DFT results

Calculations on the (110) SrHfPd2 surface (P4/mmm) (9.6 Å slab) with DFT-PBEsol yield a theoretical VBM–CBM gap of 0.0 eV.

Calculations on the (010) TiMo surface (Pmmn) (11.0 Å slab) with DFT-HSE06 yield a theoretical VBM–CBM gap of 0.0 eV.

Calculations on As substituting for N (site 1 of 2) in Nb3CN2 (P21) (1 in every 8 substituted) with DFT (LDA) (remark: doubtful: it includes the strain energy of another functional's geometry) yield a ΔE_sub of 5.1 eV.

Calculations on La4RuAu3 (Pmm2) with DFT-HSE06 yield a theoretical VBM–CBM gap of 0.0 eV.

With PET-OMAD-S (machine-learned potential), we obtain for Pd4Se (Fdd2) a highest phonon frequency at q = 0 for the cell used in the calculation of 248.1 cm^-1.

Calculations on Sc substituting for vanadium in TaWV2Se8 (Imm2) (1 in every 4 substituted) with r2SCAN+D3(BJ) yield a lattice parameter a of 3.408 Å, a cell parameter along the b axis of 24.94 Å, a c-axis lattice parameter of 5.908 Å, a ⟨d_NN⟩ (dopant site, 6-fold coordination) of 2.616 Å and a volume change per atom of 1.044 %.

With DFT-HSE06, we obtain for neutral He at an interstitial site in LuNi4Cd (F-43m) (cell size N_atoms = 24) a N(E) within ~0.4 eV of E_F of 0.447 states/eV per atom.

With DFT-HSE06, we obtain for Hf substituting for Zr in Zr2MoGe2 (P4/mbm) (1 in 12) a N(E) within ~0.4 eV of E_F of 0.265 states/eV per atom.

Calculations on the (010) double perovskite Sr2ScSbO6 surface (P21/c) (5.7 Å slab) with DFT-r2SCAN yield an E_vac − E_VBM of 5.2 eV.

With PBEsol+DMFT, we obtain for Mn substituting for Ir in IrCo2Al3 (P4/mmm) (1 in every 4 substituted) a largest long-lived d-shell local moment in the paramagnetic state of 1.789 Bohr magnetons and a max. instantaneous d moment of 2.412 Bohr magnetons.

With TASK, we obtain for BaTiPN (P4/nmm) a N(E) within ~0.4 eV of E_F of 0.092 states/eV per atom.

Calculations on the (100) surface of YMn2PN (Cmcm) (3.6 Å film) with SOGGA (remark: doubtful) yield a N(E) within ~0.2 eV of E_F of 0.882 states/eV per atom.

Calculations on neutral Si on the Ge site (site 5 of 5) in Ge5Si3 (Pm) (supercell of 32 atoms, under germanium-rich conditions) with DFT-r2SCAN yield a defect formation energy of -0.1 eV.

Calculations on the (010) MgHgS2 surface (Pna21) (8.1 Å slab) with DFT-PBEsol yield a CBM depth below vacuum of 4.2 eV.

With optB88-vdW, we obtain for a neutral Al-on-Nb antisite in Ti2NbAl9 (I4/mmm) (48-atom cell) a N(E) within ~0.4 eV of E_F of 0.337 states/eV per atom.

Calculations on a neutral Sn vacancy in MgCu2SnSe4 (I-42m) (32-atom cell) with PBEsol+D3 (remark: doubtful: the moment doesn't fit the electron count, so bands are partly filled on this k-mesh) yield a net spin magnetisation per cell of 0.745 Bohr magnetons and a maximum spin magnetic moment on a single atom of 0.054 Bohr magnetons.

Calculations on Al substituting for Ga (site 3 of 4) in Ga2PAs (P1) (+2% (010) biaxial strain ({110} of the parent cubic lattice), 1 out of 16 replaced) with PET-MAD-S 1.6 (machine-learned potential) yield a ΔE_sub of -0.4 eV.

With DFT-PBEsol, we obtain for a neutral Ga-site vacancy in Fe5GaAl2 (I4/mmm) (cell size N_atoms = 32) a N(E) within ~0.4 eV of E_F of 1.021 states/eV per atom, a near-E_F spin polarization of -22.63 %, a net spin magnetisation per cell of 23.52 Bohr magnetons and a maximum spin magnetic moment on a single atom of 2.353 Bohr magnetons.

Calculations on the (10-10) VCu2 surface (P6/mmm) (17.9 Å slab) with DFT-HSE06 yield a theoretical VBM–CBM gap of 0.0 eV.

Calculations on Pd5Sn (C2/m) with DFT-PBEsol yield a lowest Γ-point phonon frequency excluding acoustic modes (imaginary reported as negative) of 104.9 cm^-1.

With DFT-HSE06, we obtain for the (001) Lu2TiO5 surface (Cmcm) (15.4 Å slab) an E_vac − E_VBM of 5.3 eV.

With LAK, we obtain for neutral Be on the Zn site in MgBeZn2O4 (I-42m) (pure-element reservoirs, 40-atom supercell) (remark: doubtful: it includes the strain energy of another functional's geometry) a defect formation energy of -2.0 eV.

Calculations on a neutral native Zn interstitial in Sc2Au2Zn3 (C2/m) (pure-element reservoirs, 28-atom supercell) with r2SCAN+SOC (remark: doubtful: it includes the strain energy of another functional's geometry) yield a defect formation energy of 0.7 eV.

With MACE-MPA-0+D3(BJ) (machine-learned potential), we obtain for the (110) K2Li2SnTe4 surface (Fmm2) (13.0 Å slab) a surface formation energy of 0.3 J/m2.

With SCAN+rVV10, we obtain for the (100) surface of CaPdBN (P4/nmm) (16.8 Å film) (remark: doubtful) an E_vac − E_F of 3.3 eV.

With DFT-HSE06, we obtain for SbVO4 (Cmc21) a theoretical VBM–CBM gap of 2.6 eV.

Calculations on NbSe2 (P63/mmc) with GFN1-xTB (tight binding) yield a N(E) within ~0.4 eV of E_F of 1.007 states/eV per atom.

With DFT-PBEsol, we obtain for a neutral H interstitial in CsAcSSe (R3m) (28-atom cell) a maximum spin magnetic moment on a single atom of 0.170 Bohr magnetons.

Calculations on the (110) surface of OsRuP4 (P2/m) (12.6 Å film) with HSEsol+SOC yield a theoretical VBM–CBM gap of 0.0 eV.

With PET-OMat-S (machine-learned potential), we obtain for a neutral C-site vacancy in Y2CSe (P63/mmc) (pure-element reservoirs, 32-atom supercell) a defect formation energy of 1.3 eV.

Calculations on Mn substituting for Ga (next to 3 N and 1 P) in Ga3N2P (R3) (1 in every 24 substituted) with DFT-HSE06 yield a theoretical max. energy gap near E_F of 0.662 eV, a theoretical energy separation between the highest filled and lowest empty states of 0.662 eV, a net spin magnetisation per cell of 4 Bohr magnetons and a maximum spin magnetic moment on a single atom of 3.935 Bohr magnetons.

With DD-r2SCANH, we obtain for B3 AlP a theoretical max. energy gap near E_F of 2.639 eV and a theoretical energy separation between the highest filled and lowest empty states of 2.639 eV. Experiment gives it a band gap of 2.45 eV (300 K).